Simulation summary

formula & symmetry & case & method & mean atomic volume [A^3/atom] \\
\hline
Ga3InS2Se2 & P3m1 & -2.25% biaxial strain in the (0001) plane & optB88-vdW & 25 \\